DFT results

Within PET-OMat-S (machine-learned potential), the (100) Fe₂PtNi surface (space group No. 139) (5.5 Å thick film) is found to have a surface energy γ of 2.34 J/m2.
A two-dimensional crystal of GeRhTe₃ (space group No. 148) (2-layer-thick film) was studied in rVV10, where its calculated minimum vertical band gap equals 0.523 eV.
Mo₁₂PtGe₃ (space group No. 47) was studied in r2SCAN+SOC, where its electronic density of states near the Fermi level (within about 0.4 eV) equals 0.506 states/eV per atom.
Within LDA, the (110) Mg₂NiAg surface (space group No. 225) (6.7 Å thick film) (remark: doubtful: it includes the strain energy of another functional's geometry) is found to have a surface energy γ of 1.20 J/m2.
Within r2SCAN+D3(BJ)-ATM, Sn_Se[0] (site 1 of 3) in Cd₄SnSe₅ (space group No. 12) (30-atom cell, μ_i = μ_i(pure element)) (remark: doubtful: it includes the strain energy of another functional's geometry) is found to have a formation enthalpy of 2.04 eV.
Within r2SCAN, Hf_Ta in Ta₂NbIn₂Se₆ (space group No. 5) (1/6 substitution) is found to have an electronic density of states near the Fermi level (within about 0.4 eV) of 0.325 states/eV per atom.
Within PET-OMAD-S (machine-learned potential), Zr₂SnPt₃Se₆Te₆ (space group No. 8) (remark: doubtful: it includes the strain energy of another functional's geometry) is found to have a formation enthalpy of -0.52 eV/atom.
Within PBEsol, the (101̄0) Mg₃La₃Ir₂Au surface (space group No. 189) (6.5 Å thick film) is found to have an electronic density of states near the Fermi level (within about 0.2 eV) of 0.659 states/eV per atom.
the (010) Cs₂AuCuSe₂ surface (space group No. 12) (5.4 Å thick film) was studied in HSE06 (remark: doubtful), where its calculated bandgap energy equals 2.16 eV.
Within PBEsol, Vac_O[0] in a sheet of CuAsO₂ (32 atoms per supercell) (remark: doubtful) is found to have an electron affinity of 2.81 eV.
Within HSE06, Ti₅Hf₂C₂N₅ (space group No. 2) is found to have an electronic density of states near the Fermi level (within about 0.4 eV) of 0.247 states/eV per atom.
TaNb₅C₆ (space group No. 155) was studied in LDA, where its electronic density of states near the Fermi level (within about 0.4 eV) equals 0.431 states/eV per atom.